Simulation summary

Formula; Case; Functional; Remark; Dopant-induced shift in the vacuum-level step ΔE_vac (P+ surface minus P− surface) [eV]
a free-standing (001) film of 6 cation layers cut from polar orthorhombic (Pca21) ZrO2; polar axis c, 1×2 cell, with 2 × (OH⁻ added on the positive face and H⁺ added on the negative face), doped with 1 Sr for Zr and 1 O vacancy per 53 Å² cell, dopants in the outermost cation layer at the polarization's positive face; r2SCAN+rVV10; "not checked against measurements; sensitive to the arrangement of H"; 0.57